DFT results

SiHMe3 adsorbed on bare Mo(110), intact molecule, surface coverage 0.89 nm^-2 / r2SCAN+rVV10 (remark: at best metastable, as a reacted form is lower in r2SCAN+rVV10) / shortest bond from adsorbate H to surface Mo 2.31 Å / largest adsorption-induced change in C-H bond length 0.022 Å